Computed values

DFT (r2SCAN) predicts that orthorhombic ScTi2O5 [Cmcm] has a largest atomic moment of 0.31 μB, a magnetisation of 0.00 T and a lead of parallel spins over the best other order of -4.5 meV per magnetic atom.
DFT (r2SCAN) gives tetragonal UNiAs2 [P4/nmm] a largest atomic moment of 2.18 μB, a magnetisation of 0.00 T, a size of the spin polarisation at Fermi level of 0.00 % and a lead of parallel spins over the best other order of -12 meV per magnetic atom.
r²SCANh predicts that orthorhombic W2O5 [Cmmm] (remark: the magnetic order is undecided) has a largest atomic moment of 0.21 μB, a magnetisation of 0.00 T and a lead of parallel spins over the best other order of -8 meV per magnetic atom.
r²SCAN+U gives triclinic Y5V2O12 [P-1] a largest atomic moment of 0.40 μB, a magnetisation of 0.00 T and a lead of parallel spins over the best other order of -4 meV per magnetic atom.
DFT (r2SCAN) gives cubic Fe2MoAl [Fm-3m] a largest atomic moment of 2.23 μB, a magnetisation of 0.00 T, a size of the spin polarisation at Fermi level of 0.00 % and a lead of parallel spins over the best other order of -260 meV per magnetic atom.
DFT (r2SCAN) predicts that orthorhombic LaY2Pd [Pnma] has a largest atomic moment of 0.09 μB, a magnetisation of 0.09 T and a size of the spin polarisation at Fermi level of 28 %.
r²SCAN+U gives tetragonal PtCrSbO6 [P42nm] a largest atomic moment of 2.41 μB, a magnetisation of 0.00 T and a lead of parallel spins over the best other order of -3 meV per magnetic atom.
DFT (r2SCAN) gives Zr3Co3Tl [Cmcm] a largest atomic moment of 1.25 μB, a magnetisation of 0.00 T and a size of the spin polarisation at Fermi level of 0.00 %.
DFT (r2SCAN) gives VFeCo4Ga2 [I41/amd] a largest atomic moment of 3.02 μB, a magnetisation of 0.88 T, a size of the spin polarisation at Fermi level of 100 % and a lead of parallel spins over the best other order of 97 meV per magnetic atom.
r²SCAN+U gives triclinic GdCuW2O8 [P-1] (remark: the magnetic order is undecided) a largest atomic moment of 6.86 μB, a magnetisation of 0.54 T and a lead of parallel spins over the best other order of 0.0 meV per magnetic atom.
DFT (r2SCAN) predicts that orthorhombic Gd3GaO6 [Cmc21] (remark: the magnetic order is undecided) has a largest atomic moment of 6.86 μB, a magnetisation of 0.00 T and a lead of parallel spins over the best other order of -4 meV per magnetic atom.
DFT (r2SCAN) predicts that Zr2Co2In [P4/mbm] has a largest atomic moment of 1.40 μB, a magnetisation of 0.00 T, a size of the spin polarisation at Fermi level of 0.00 % and a lead of parallel spins over the best other order of -32 meV per magnetic atom.
DFT (r2SCAN) predicts that tetragonal GdPd5Al2 [I4/mmm] (remark: the magnetic order is undecided) has a largest atomic moment of 7.04 μB, a magnetisation of 0.00 T, a size of the spin polarisation at Fermi level of 0.00 % and a lead of parallel spins over the best other order of -1 meV per magnetic atom.
r²SCAN+U predicts that monoclinic Li2NiO2F [C2/m] has a largest atomic moment of 0.97 μB, a magnetisation of 0.00 T and a lead of parallel spins over the best other order of -6 meV per magnetic atom.
DFT (r2SCAN) predicts that cubic YCu6O8Cl [Fm-3m] has a largest atomic moment of 0.53 μB, a magnetisation of 0.12 T, a size of the spin polarisation at Fermi level of 97 % and a lead of parallel spins over the best other order of -6 meV per magnetic atom.
DFT (r2SCAN) predicts that Mn5As4 [Cmc21] has a largest atomic moment of 3.99 μB, a magnetisation of 0.28 T, a size of the spin polarisation at Fermi level of 7 % and a lead of parallel spins over the best other order of -107 meV per magnetic atom.
DFT (PBEsol) predicts that hexagonal LiAcBi [P-6m2] has a largest atomic moment of 0.20 μB, a magnetisation of 0.10 T and a size of the spin polarisation at Fermi level of 40 %.
DFT (r2SCAN) predicts that MnNi5 [P4/mmm] has a largest atomic moment of 3.55 μB, a magnetisation of 1.26 T, a size of the spin polarisation at Fermi level of 65 % and a lead of parallel spins over the best other order of 23 meV per magnetic atom.
DFT (r2SCAN) gives Ta3VO8 [Cm] a largest atomic moment of 1.86 μB, a magnetisation of 0.00 T, a size of the spin polarisation at Fermi level of 0.00 % and a lead of parallel spins over the best other order of -20 meV per magnetic atom.
DFT (r2SCAN) gives spinel CdCr2O4 [Fd-3m] a largest atomic moment of 2.45 μB, a magnetisation of 0.00 T and a lead of parallel spins over the best other order of -2 meV per magnetic atom.
DFT (r2SCAN) gives rhombohedral AuCrSe2 [R3m] a largest atomic moment of 2.94 μB, a magnetisation of 0.00 T and a lead of parallel spins over the best other order of -4 meV per magnetic atom.
DFT (r2SCAN) gives C36 MgNi2 [P63/mmc] (remark: the magnetic order is undecided) a largest atomic moment of 0.37 μB, a magnetisation of 0.17 T, a size of the spin polarisation at Fermi level of 42 % and a lead of parallel spins over the best other order of 0.0 meV per magnetic atom.
DFT (r2SCAN) predicts that langasite-type Ba3Fe3TaSi2O14 (remark: the magnetic order is undecided) has a largest atomic moment of 3.71 μB, a magnetisation of 0.17 T and a lead of parallel spins over the best other order of -28 meV per magnetic atom.
DFT (r2SCAN) gives hexagonal FeInO3 [P63/mmc] a largest atomic moment of 3.68 μB, a magnetisation of 0.00 T and a lead of parallel spins over the best other order of -272 meV per magnetic atom.